First-principles data

| Compound | Symmetry | Case | Theory | Remark | Result |
|---|---|---|---|---|---|
| chalcopyrite BeSiAs$_{2}$ | - | - | GAM | - | shear modulus (VRH average) 59.45 GPa; Hill-averaged Young's modulus 139.6 GPa; c$_{11}$ 131.9 GPa; c$_{12}$ 40.02 GPa; c$_{13}$ 40.90 GPa; c$_{33}$ 134.8 GPa |
| Zr5Mo | P4/mmm | (101) surface, 12.7 Å film | r²SCAN | doubtful: the cells may differ in a second way, such as a distortion that only some of them made, so their differences needn't come from the stated change | DOS within ~0.2 eV of E$_{F}$ 1.174 states/eV per atom |
| Rh$_{2}$Ir$_{7}$ | No. 162 | - | HSE | - | computed energy band gap 0.0 eV |
| Sn$_{2}$RhLa | No. 166 | point defect Co$_{Rh}$, 1 of 8 replaced | r²SCAN | - | substitutional energy 1.6 eV |
| ordered HfGe$_{1.5}$Si$_{0.5}$N$_{4}$ | No. 8 | point defect In$_{Ge}$ (3-fold site), 1 of 6 replaced | r²SCAN | - | lattice constant a 10.40 Å; cell length b 5.993 Å; cell parameter along the c axis 6.070 Å; average nearest-neighbor distance at the 3-coordinate dopant site 2.099 Å; ΔV/V (per-atom volumes) 2.356 % |
| ScZr2Zn6 | P6/mmm | - | PET-MAD-S 1.6 (machine-learned potential) | - | shear modulus (VRH average) 46.93 GPa; Hill-averaged Young's modulus 119.5 GPa; c$_{11}$ 161.2 GPa; c$_{12}$ 55.12 GPa; c$_{13}$ 63.29 GPa; c$_{33}$ 113.7 GPa |
| CuHfSi$_{2}$ | No. 129 | (100) surface, 3.7 Å slab | r2SCAN+SOC | - | DOS within ~0.2 eV of E$_{F}$ 0.326 states/eV per atom |
| AlCo$_{8}$TaTi$_{2}$ | No. 25 | point defect Zr$_{Ti}$ (next to 2 Al, 12 Co and 2 Ti), 1 of 4 replaced | r²SCAN | doubtful | lattice constant a 4.739 Å; cell length b 4.742 Å; cell parameter along the c axis 6.705 Å; average nearest-neighbor distance at the 16-coordinate dopant site 2.843 Å; ΔV/V (per-atom volumes) 1.612 % |